DFT results

[HSE06 ΔSCF on r²SCAN+rVV10 geometries] surface-hydroxylated m-HfO2(-111) (2.3 OH_t and 2.3 OH_br per nm²), Ti atom (bonded to 4 O, and to O of the surface) of intact adsorbed Ti(OMe)4, at a coverage of 0.76/nm² (remark: its lab check passed, but had no case like this; its calibration, in a metal, may not carry over; a bond of the surface opens; less sure, as electrons probably drifted into a level that the hole pulls down; less sure for a transition metal in a compound): Ti 2p3/2 core ionization energy (relative to the vacuum level of the surface with no adsorbate, calibrated using one experimental peak) = 463.57 eV
[RPBE on r²SCAN geometries] hexagonal niobium diboride (P6/mmm), vacancy-mediated migration of Zr, substituting for Nb, as a complex with a vacant Nb site (remark: not checked against measurements): impurity–vacancy binding energy (positive if attractive) = 0.02 eV